Calculated properties

Task: estimate the DFT-HSE06 result for interstitial H near the interface of Si3N4 on Si(001) (0.4 Å into the amorphous Si3N4 from interface 1, bonded to 1 N at charge +1, bonded to 1 Si at charge -1) (remark: one site in one model; a metastable level; its rebonding leaves an atom further out short of a bond; this method missed its lab check; includes rebonding).
Answer: E − E<sub>v</sub> of Si for the vertical 0 → -1 transition 1.31 eV, ionic relaxation energy in charge state -1 after a vertical transition from charge state 0 0.97 eV and ΔQ (0/-1) 6.9 amu^½ Å

Q: What does DFT-HSE06 give for an O vacancy near the interface of SiO2 on Si(110) (2.6 Å into the amorphous SiO2 from interface 2, at a site bonded to 2 Si) (remark: one site in one model; one charge is only metastable; the carrier is trapped on other atoms nearby; its rebonding leaves an atom further out short of a bond; this method missed its lab check; includes rebonding)?
A: The E − E<sub>v</sub> of Si for the vertical +1 → 0 transition is 1.25 eV, the ionic relaxation energy in charge state 0 after a vertical transition from charge state +1 is 2.31 eV and the ΔQ (+1/0) is 16.2 amu^½ Å.